compound & symmetry & case & functional & result \\
\hline
Ti$_3$SiC$_2$ & P6$_3$/mmc & interstitial Fe diffusion & optB86b-vdW on r2SCAN geometries & μ(Fe) in the lowest-energy state 0 μ_B \\
Al & Fm-3m & Fe on Al's site & DFT-r2SCAN & μ(Fe) 2.31 μ_B; relaxation volume -8.0 Å3; shortest Fe-Al interatomic distance 2.76 Å \\
V$_2$AlC & P6$_3$/mmc & interstitial Fe diffusion & DFT-r2SCAN & μ(Fe) in the lowest-energy state 1.96 μ_B; defect-induced volume change upon relaxation, lowest-energy state 12.9 Å3; shortest Fe-Al distance in the lowest-energy state 2.17 Å; shortest Fe-V distance in the lowest-energy state 2.45 Å \\
Ta2AlC & P63/mmc & Fe migration by the vacancy mechanism, on Al's site, paired with a vacancy of Al & DFT-r2SCAN & μ(Fe) in the lowest-energy state 2.92 μ_B; defect-induced volume change upon relaxation, lowest-energy state -1.0 Å3; shortest Fe-Ta distance in the lowest-energy state 2.82 Å; shortest Fe-Al distance in the lowest-energy state 3.00 Å \\